First-principles data

Task: estimate the HSE06 result for O_i in a-InGaZnO4 (quench rate 270 K/ps) (at a site where it rests at charge 0 as a peroxide ion, with O bonded to In at 2.16 Å, In at 2.19 Å, Zn at 2.37 Å, and O bonded to Zn at 1.96 Å, Zn at 2.06 Å) (remark: a learned potential made the glass; not checked against measurements, and a related check on crystals missed; a single hole may be bound too weakly; one site in one model; a lower form of another sort isn't counted).
Answer: transition level ε(0/-) measured down from the CBM 0.40 eV, transition level ε(-/2-) measured down from the CBM 1.39 eV, transition level ε(0/-) measured from the VBM 2.12 eV and transition level ε(-/2-) measured from the VBM 1.14 eV